First-principles data

With r²SCAN, we obtain for tetragonal CePd2GeSi [I4mm, tetragonal] a ρλ along the worst axis of 20.0 ×10⁻¹⁶ Ω m².